LiTiRhGe (F-43m) by HSE06 => lowest zone-center optical phonon frequency (negative if imaginary) 205.2 cm^-1
LaCdAg3Si2 (Amm2) by SevenNet-l3i5 (machine-learned potential) => lowest zone-center optical phonon frequency (negative if imaginary) 64.89 cm^-1
Co₂Ir (I4/mcm) by MACE-MPA-0 (machine-learned potential) => lowest zone-center optical phonon frequency (negative if imaginary) -77.70 cm^-1
palladium sulfide (P6₃/mmc), +1% biaxial strain in the (0001) plane by r²SCAN => lowest zone-center optical phonon frequency (negative if imaginary) 79.33 cm^-1
rhombohedral zinc germanate, -1% uniaxial strain along [0001] by PBEsol => lowest zone-center optical phonon frequency (negative if imaginary) 61.89 cm^-1
SrPdO3 (P63/mmc) by SevenNet-0 (machine-learned potential) => lowest zone-center optical phonon frequency (negative if imaginary) -90.05 cm^-1
Y₈C₂BiAs₃ (Amm2) by PBEsol => lowest zone-center optical phonon frequency (negative if imaginary) -54.96 cm^-1
ZrFe₂B₄ (Immm) by SevenNet-0 (machine-learned potential) => lowest zone-center optical phonon frequency (negative if imaginary) 139.0 cm^-1